Calculated properties

r2SCAN run on Sc5GaN6 (Cm, monoclinic) finished: density ρ = 3.761 g/cm3, mean nearest-neighbor separation = 2.048 angstrom, unit-cell parameter a = 5.888 angstrom, b-axis length = 10.22 angstrom, cell length c = 5.883 angstrom, conventional-cell β = 109.2 °